First-principles data

Compound & Space group & System & Method & Remark & Result & lab value \\
\hline
orthorhombic TbRhZn & #62 & - & DFT (PBE) & 4f moments left out & magnetization M 0.00 Bohr magnetons per atom & - \\
orthorhombic PaNiGe & #62 & - & DFT (r2SCAN) & - & atomic volume 17.8 A^3/atom & - \\
tetragonal Fe11CoPt4 & #115 & - & DFT (r2SCAN) & - & atomic volume 13.0 A^3/atom & - \\
cubic Co3Al3Si4 & #229 & - & DFT (PBE) & - & density 4.61 g/cm³; E_compound − E_competing phases -10 meV atom⁻¹; energy of cohesion 4.81 eV per atom; density of states at the Fermi level 0.31 per eV per atom & - \\
rhombohedral sodium hexafluorophosphate & #166 & - & hybrid DFT (HSE06) & - & magnetization M 0.00 Bohr magnetons per atom & - \\
trigonal Li3Sc3Pd2Sn3 & #156 & - & DFT (r2SCAN) & - & atomic volume 18.2 A^3/atom & - \\
pyrochlore Y2Cr2O7 & - & - & DFT (r2SCAN) & - & density 5.34 g/cm³; E_compound − E_competing phases 40 meV atom⁻¹; energy of cohesion 6.16 eV per atom & - \\
orthorhombic thallium monosulfide & #62 & - & r2SCAN+rVV10 & - & heat of formation -0.29 eV per atom & TlS (I4/mcm): formation enthalpy -52.72 kJ/mol (298 K) \\
triclinic NiAl3O6 & #1 & - & r2SCAN+U & - & atomic volume 8.7 A^3/atom & - \\
hexagonal NbMo2N2 & #194 & non-spin-polarized & DFT (r2SCAN) & - & modulus of rigidity 145 GPa; modulus of elasticity 378 GPa & - \\
monoclinic CoTcO4 & #12 & - & r2SCAN+U & - & magnetization M 0.00 Bohr magnetons per atom & - \\
orthorhombic CuPS & #44 & - & HSEsol & - & magnetization M 0.00 Bohr magnetons per atom & - \\